Computed values

a dielectric-dependent hybrid with spin–orbit coupling run on NaSbO3/BiGaO3, coherently strained to (001)-oriented LaGaO3 (remark: this method failed a lab check: barrier for electrons) finished: conduction-band edge of the second layer above that of the first layer = 1.53 eV
r²SCAN+rVV10 run on monoclinic HfSe3(001)/orthorhombic CaTiO3(010) interface, fit 3 finished: work per unit area to separate the interface into two free surfaces = 0.433 J/m2, shortest interfacial contact distance = 2.97 Å, interface dipole Δ = -0.463 eV